First-principles data

the gas-phase dissociative electron attachment e⁻ + PhPO3H2 → C6H6O3P (SMILES [O]P(=O)(O)c1ccccc1) + H⁻, parent molecule: phenylphosphonic acid by ωB97M-V//ωB97X-D3(BJ) (remark: not checked against measurements) => thermochemical threshold at 0 K 4.09 eV
the gas-phase dissociative ionization e⁻ + Ru(PhEt)(chd) → Ru(chd)⁺ + PhEt + 2 e⁻, PhEt: ethylbenzene, chd: 1,3-cyclohexadiene by r2SCAN-D4//ωB97X-D3(BJ) (remark: not checked against measurements) => thermochemical threshold at 0 K 9.27 eV
the gas-phase ion-pair formation e⁻ + GeMe2(OMe)2 → GeMe2(OMe)⁺ + OCH3⁻ + e⁻ by ωB97M-V//ωB97X-D3(BJ) (remark: not checked against measurements) => thermochemical threshold at 0 K 8.83 eV
gas-phase dissociative ionization e⁻ + InMe(AsH3) → InMe + AsH3⁺ + 2 e⁻ by r2SCAN-D4//ωB97X-D3(BJ) (remark: not checked against measurements) => thermochemical threshold at 0 K 9.85 eV
gas-phase ion-pair formation e⁻ + Si(NMe2)(OMe)2 → Si(OMe)2⁺ + NMe2⁻ + e⁻ by r2SCAN-D4//ωB97X-D3(BJ) (remark: not checked against measurements) => thermochemical threshold at 0 K 9.87 eV
dissociative ionization of gaseous BiF2 into BiF + F⁺ + 2 e⁻ by electron impact by ωB97M-V//ωB97X-D3(BJ) (remark: not checked against measurements) => thermochemical threshold at 0 K 21.23 eV
electron-impact ion-pair formation from gas-phase V(O)H giving VH⁺ and O⁻ by CCSD(T)//ωB97X-D3(BJ) (remark: not checked against measurements; some of this molecule's thresholds have a large triples correction) => thermochemical threshold at 0 K 12.22 eV
capture of a free electron by vapor-phase SeCl(SH) with dissociation to SeCl⁻ + SH by r2SCAN-D4//ωB97X-D3(BJ) (remark: not checked against measurements) => thermochemical threshold at 0 K 0.07 eV
dissociative ionization of gaseous SbCl2Br into SbCl2 + Br⁺ + 2 e⁻ by electron impact by ωB97M-V//ωB97X-D3(BJ) (remark: not checked against measurements) => thermochemical threshold at 0 K 14.40 eV
capture of a free electron by vapor-phase Si2H5(NiPr2) with dissociation to SiH2(NiPr2)⁻ + SiH3, parent molecule: (diisopropylamino)disilane by PBE0-D3(BJ)//ωB97X-D3(BJ) (remark: not checked against measurements) => thermochemical threshold at 0 K 2.03 eV
gas-phase dissociative electron attachment e⁻ + MoMeCl → MoCl⁻ + CH3 by ωB97M-V//ωB97X-D3(BJ) (remark: not checked against measurements; a ground state's spin is unsure) => thermochemical threshold at 0 K 1.20 eV
the gas-phase dissociative electron attachment e⁻ + YOBr → YO⁻ + Br by r2SCAN-D4//ωB97X-D3(BJ) (remark: not checked against measurements) => thermochemical threshold at 0 K 3.09 eV
gas-phase dissociative ionization e⁻ + CHF=CF → CHF + CF⁺ + 2 e⁻, parent molecule: 1,2-difluorovinyl radical by CCSD(T)//ωB97X-D3(BJ) (remark: not checked against measurements) => thermochemical threshold at 0 K 13.42 eV
dissociative electron attachment to gas-phase GeH3Br yielding Br⁻ and GeH3 by r2SCAN-D4//ωB97X-D3(BJ) (remark: not checked against measurements) => thermochemical threshold at 0 K 0.15 eV
O2CH⁻ formation from GeCl3(O2CH) by gas-phase DEA with loss of neutral GeCl3 by ωB97M-V//ωB97X-D3(BJ) (remark: not checked against measurements) => thermochemical threshold at 0 K 0.33 eV
the gas-phase dissociative ionization e⁻ + BMe3 → BMe2 + CH3⁺ + 2 e⁻ by CCSD(T)//ωB97X-D3(BJ) (remark: not checked against measurements) => thermochemical threshold at 0 K 14.21 eV
gas-phase dissociative ionization e⁻ + SiCl(OMe) → Si(OMe)⁺ + Cl + 2 e⁻ by CCSD(T)//ωB97X-D3(BJ) (remark: not checked against measurements) => thermochemical threshold at 0 K 10.82 eV
dissociative ionization of gaseous IrCl4 into IrCl3 + Cl⁺ + 2 e⁻ by electron impact by r2SCAN-D4//ωB97X-D3(BJ) (remark: not checked against measurements) => thermochemical threshold at 0 K 15.66 eV
the gas-phase ion-pair formation e⁻ + Ni(OH)(acac) → Ni(acac)⁺ + OH⁻ + e⁻, acac: acetylacetonato by ωB97M-V//ωB97X-D3(BJ) (remark: not checked against measurements) => thermochemical threshold at 0 K 9.07 eV
gas-phase dissociative electron attachment e⁻ + MgCl(OiPr) → Mg(OiPr) + Cl⁻ by B2GP-PLYP-D3(BJ)//ωB97X-D3(BJ) (remark: not checked against measurements) => thermochemical threshold at 0 K 1.20 eV
GeCl2⁻ formation from gaseous GeCl2(C2H4) by electron-induced dipolar dissociation with loss of C2H4⁺ by B2GP-PLYP-D3(BJ)//ωB97X-D3(BJ) (remark: not checked against measurements) => thermochemical threshold at 0 K 9.14 eV
the gas-phase dissociative electron attachment e⁻ + RuI(CO)4 → Ru(CO)4 + I⁻ by B2GP-PLYP-D3(BJ)//ωB97X-D3(BJ) (remark: not checked against measurements) => thermochemical threshold at 0 K -1.08 eV
the gas-phase dissociative ionization e⁻ + SiCl2(NMe2) → SiCl2 + NMe2⁺ + 2 e⁻ by r2SCAN-D4//ωB97X-D3(BJ) (remark: not checked against measurements; a ground state's spin is unsure; the ion is taken intact, though it has a lower isomer) => thermochemical threshold at 0 K 10.94 eV
ReOF4⁻ + F dissociation channel of electron attachment to an isolated ReOF5 molecule by PBE0-D3(BJ)//ωB97X-D3(BJ) (remark: not checked against measurements) => thermochemical threshold at 0 K 0.05 eV
gas-phase ion-pair formation e⁻ + Ge(O)Me2 → GeMe2⁺ + O⁻ + e⁻ by B2GP-PLYP-D3(BJ)//ωB97X-D3(BJ) (remark: not checked against measurements) => thermochemical threshold at 0 K 11.27 eV
InCl(OCH2CF3)⁻ + Cl dissociation channel of electron attachment to an isolated InCl2(OCH2CF3) molecule by PBE0-D3(BJ)//ωB97X-D3(BJ) (remark: not checked against measurements) => thermochemical threshold at 0 K 0.38 eV
the gas-phase dissociative electron attachment e⁻ + CHF2CF2CHF2 → CHF2CF2⁻ + CHF2, parent molecule: 1,1,2,2,3,3-hexafluoropropane by PBE0-D3(BJ)//ωB97X-D3(BJ) (remark: not checked against measurements) => thermochemical threshold at 0 K 2.34 eV
dissociative electron attachment to gas-phase CH3CHF yielding H⁻ and C2H3F, parent molecule: 1-fluoroethyl radical by B2GP-PLYP-D3(BJ)//ωB97X-D3(BJ) (remark: not checked against measurements) => thermochemical threshold at 0 K 1.02 eV
RuOF2⁻ + F dissociation channel of electron attachment to an isolated RuOF3 molecule by PBE0-D3(BJ)//ωB97X-D3(BJ) (remark: not checked against measurements) => thermochemical threshold at 0 K 0.50 eV
ZrCl2I⁻ + Cl dissociation channel of electron attachment to an isolated ZrCl3I molecule by CCSD(T)//ωB97X-D3(BJ) (remark: not checked against measurements; a ground state's spin is unsure) => thermochemical threshold at 0 K 3.36 eV
H-atom loss on electron ionization of gaseous H2NCH2CH2NH2 (products: NH2CHCH2NH2⁺ + H + 2 e⁻), parent molecule: ethylenediamine by r2SCAN-D4//ωB97X-D3(BJ) => thermochemical threshold at 0 K 9.15 eV
CF2Cl⁻ + Br dissociation channel of electron attachment to an isolated CF2ClBr molecule by CCSD(T)//ωB97X-D3(BJ) (remark: not checked against measurements) => thermochemical threshold at 0 K 0.70 eV